{"compound": "orthorhombic TlCoHfF7", "space_group": "Cmcm", "method": "PBE+U", "mean atomic volume [Å^3/atom]": 15}